Calculated properties

When reacted XeF2 (split into Xe (on Si) and 2 × F (on Si)) on β-Si3N4 (0001) surface without adsorbates (θ = 0.67 nm⁻²) is calculated with r²SCAN on r²SCAN+rVV10 geometries (remark: the surface is metastable, as it has a lower form; other products may be lower), the adsorption-induced vacuum level shift ΔE_vac (relative to the surface without adsorbate) is -0.07 eV. When intact adsorbed SiPh(OMe)3 on low-cristobalite SiO2 (101) facet carrying trimethylsilyloxy groups at 2.4/nm² and OH at 2.4/nm² (θ = 0.61 nm⁻²) is calculated with r²SCAN on r²SCAN+rVV10 geometries (remark: one of several forms of this termination), the adsorption-induced vacuum level shift ΔE_vac (relative to the surface without adsorbate) is -0.37 eV.